Computed values

solid FePb2(hfac)6, molecular crystal, space group P-1, 1 formula unit per primitive cell, one ordered component of a disordered crystal
functional: rev-vdW-DF2
mean Pb-O bond length: 2.481 Å
mean Fe-O bond length: 2.055 Å
shortest intermolecular F-C contact: 3.05 Å
shortest intermolecular F-H contact: 2.49 Å
shortest intermolecular F-F contact: 2.83 Å
shortest intermolecular Pb-O contact: 2.72 Å